First-principles data

Mo-Co-Zn compound MoCo2Zn [Fm-3m], (331) facet / r2SCAN / work function: 4.47 eV
MgHfZr4N6 (magnesium hafnium zirconium nitride) [C2/m], (101) facet / r2SCAN / work function: 2.08 eV
MgCuZn [Imma], (103) surface / r2SCAN / work function: 4.08 eV
Nb5WOs2 [P-4m2], (210) surface / r2SCAN / work function: 4.16 eV
Ca5Pt3 [I4/mcm], (101) surface / r2SCAN / work function: 2.72 eV
Ac2PtN3 (actinium platinum nitride) [Immm], (110) facet / r2SCAN+rVV10 / work function: 3.17 eV
PdRuO4 (palladium ruthenium oxide) [Cmmm], (131) facet / r2SCAN / work function: 6.18 eV
CNZr2 (10-14) [R-3m] / r2SCAN / work function: 2.75 eV
Ta-In-Al compound TaInAl2 [I4/mmm], (112) facet / r2SCAN / work function: 4.31 eV
Fe-Co compound Fe7Co2 [P-3m1], (01-12) facet / r2SCAN / work function: 4.37 eV
As2B4Ta3 (001) [Immm] / r2SCAN / work function: 4.24 eV
Ca5Au2Sb (calcium gold antimonide) [I4/mcm], (001) facet / r2SCAN / work function: 3.55 eV
Co2Ge3 (cobalt germanide) [P-3m1], (10-10) facet / r2SCAN / work function: 4.62 eV
BBaNO2RhSr2 (001) [P4/nmm] / r2SCAN+rVV10 / work function: 1.50 eV
Mn3B [Cmcm], (023) surface / r2SCAN / work function: 4.57 eV
Pt3Ga2Si4 (platinum gallium silicide) [P-3m1], (01-13) facet / r2SCAN / work function: 4.71 eV